Calculations on Ar at the Σ13 symmetric tilt grain boundary of bcc Mo with boundary plane (431) and tilt axis [-111] (areal solute density 1/1.01 nm⁻²) with RPBE (remark: the same calculation in r2SCAN missed its lab check) yield an energy change on moving the solute from a substitutional site in bulk Mo to the most stable segregation site of -1.69 eV.